triclinic IrSb2C3O3F13 in P-1 by r²SCAN+rVV10 => net magnetization 0.0 μB per atom
monoclinic CrPSe4 in C2/m by r²SCAN+rVV10 => net magnetization 0.0 μB per atom
tetragonal DyPd4As3 in P4/mmm by r2SCAN meta-GGA (remark: 4f moments left out) => net magnetization 0.0 μB per atom
rhombohedral Bi6WO12 in R-3 by r²SCAN+rVV10 => net magnetization 0.0 μB per atom
orthorhombic LiTi7N8 in Pmmm by r2SCAN meta-GGA => net magnetization 0.0 μB per atom
orthorhombic Ti3GeO8 in Immm by HSEsol => net magnetization 0.0 μB per atom
Sc5Ga2Te2 in Cmce by r2SCAN meta-GGA => net magnetization 0.3 μB per atom
Pr2CrN3 in Immm by r²SCAN+rVV10 (remark: 4f moments left out) => net magnetization 0.0 μB per atom
perovskite PrVO3 by HSE06 hybrid DFT (remark: 4f moments left out) => net magnetization 0.0 μB per atom
monoclinic Cu2SnBr6 in P2_1/c by r²SCAN+rVV10 => net magnetization 0.0 μB per atom
trigonal Bi15Mg32AsO72 in P3 by r2SCAN meta-GGA => net magnetization 0.0 μB per atom
monoclinic Ir2Ge5 in C2/c by r2SCAN meta-GGA => net magnetization 0.0 μB per atom
orthorhombic SnTa2O6 in Pnma by r2SCAN meta-GGA => net magnetization 0.0 μB per atom
KTiTaO5 in Pnma by DFT (PBEsol) => net magnetization 0.0 μB per atom
monoclinic Rb2Zn2Mo3O12 in P2_1/c by r²SCAN+U => net magnetization 0.0 μB per atom
cubic Ta3Sb in Pm-3n by r2SCAN meta-GGA => net magnetization 0.0 μB per atom
tetragonal Hf2Co2Zn in P4/mbm by r2SCAN meta-GGA => net magnetization 0.0 μB per atom
tetragonal Al4CON2 in I-42m by r2SCAN meta-GGA => net magnetization 0.0 μB per atom
CuPS in Pnma by HSE06 hybrid DFT => net magnetization 0.0 μB per atom
tetragonal Rb2HgCl2F2 in I4/mmm by optB86b-vdW => net magnetization 0.0 μB per atom
triclinic C3S8 in P-1 by r²SCAN+rVV10 => net magnetization 0.0 μB per atom
Fe3Ge in Pm-3m by r2SCAN meta-GGA => net magnetization 1.9 μB per atom [experimental value: saturation moment per atom 1.65 μB (cubic)]
orthorhombic SrV3O9 in C222_1 by r2SCAN meta-GGA (remark: the magnetic order is undecided) => net magnetization 0.1 μB per atom
tetragonal LaMg4Ge2 in P4_2/mnm by r2SCAN meta-GGA => net magnetization 0.0 μB per atom